First-principles data

YCoAl2 (Cmcm) was studied in GGA-PBEsol, where its atomic volume equals 17.2 Å^3/atom.